First-principles data

r²SCAN with semicore states run on InGaZnO4 (amorphous, quench rate = 270 K/ps), Ga atom (bonded to 4 O at 1.81 to 1.86 Å), defect-free, quenched sample 8 (remark: such values missed their lab check; a learned potential made the glass) finished: ⁷¹Ga C_Q = -14.9 MHz